Simulation summary

At the r²SCAN+rVV10 level, Zn_4 on Si(100)-(2×1) fully terminated by H at one H per dimer atom (lowest form found, unreacted with the surface) (remark: this method missed its lab check) shows an average adatom–adatom binding energy per atom of the cluster, isolated-adatom reference (positive = attractive) of 0.20 eV, a dissociation energy for loss of one atom as an isolated adatom of 0.23 eV, an energy per atom relative to the bulk metal of 1.21 eV, an average energy per atom needed to remove all atoms of the cluster from the surface to vacuum as free atoms of 0.47 eV and a reaction energy for dissociation into adsorbed fragments of 2 and 2 atoms of 0.35 eV.